Formula & Functional & Remark & Result \\
\hline
a-Al$_2$O$_3$ with a largely disordered BeTa metal gate, interfacial oxygen 7 nm⁻² & r2SCAN & a learned potential made the glass; this method failed its lab check & effective metal work function 3.809 eV \\
NbSi$_2$ deposited on InP(110) & r2SCAN with HSE06 band edges & this method failed a lab check: a barrier's change between two contacts on one III–V crystal; this method failed a lab check: a barrier's change between two nitrides or other such compounds on Si or Ge & E$_c$ − E$_F$ at the interface 0.41 eV; E$_F$ − E$_v$ at the interface 0.92 eV \\
In0.4375Ga0.5625P/Al0.375Ga0.625As0.9375P0.0625 on GaAs(001) & HSE06+SOC & - & E$_c$(Al$_{0.375}$Ga$_{0.625}$As$_{0.9375}$P$_{0.0625}$) - E$_c$(In$_{0.4375}$Ga$_{0.5625}$P) 0.142 eV; E$_v$(In$_{0.4375}$Ga$_{0.5625}$P) - E$_v$(Al$_{0.375}$Ga$_{0.625}$As$_{0.9375}$P$_{0.0625}$) -0.239 eV; calculated band gap E$_g$ of In$_{0.4375}$Ga$_{0.5625}$P 1.955 eV; calculated band gap E$_g$ of Al$_{0.375}$Ga$_{0.625}$As$_{0.9375}$P$_{0.0625}$ 1.858 eV \\
interface of La$_x$Y$_{1-x}$ScO$_3$ (x = 0.5) with PbSn$_x$Ti$_{1-x}$O$_3$ (x = 0.5), strained to PbSn$_{0.5}$Ti$_{0.5}$O$_3$ (001) & a dielectric-dependent hybrid+SOC & this method failed a lab check: barrier for electrons & E$_c$(PbSn$_{0.5}$Ti$_{0.5}$O$_3$) - E$_c$(La$_{0.5}$Y$_{0.5}$ScO$_3$) -2.186 eV \\
Ta$_5$B$_6$(010)/ZrN(100) interface & r2SCAN+rVV10 & - & minimum atom–atom distance between film and substrate 2.26 Å \\
MgAl$_2$Se$_4$(0001)/ScAlN$_2$(010) [wurtzite (10-10)] interface & r2SCAN+rVV10 & - & ideal work of separation 0.49 J m⁻²; minimum atom–atom distance between film and substrate 3.14 Å; potential step due to the interface dipole 0.02 eV \\
cubic GaN(110) on top of RuSb$_2$(110) & r2SCAN+rVV10 with HSE06 band edges & - & E$_v$(GaN) - E$_v$(RuSb$_2$) -1.13 eV; E$_c$(GaN) - E$_c$(RuSb$_2$) 1.35 eV \\
trigonal Si$_3$N$_4$(10$\bar{1}$0)/Ba$_3$P$_{14}$(10$\bar{1}$) interface & r2SCAN+rVV10 & - & ideal work of separation 1.09 J m⁻²; minimum atom–atom distance between film and substrate 1.70 Å; potential step due to the interface dipole 1.42 eV \\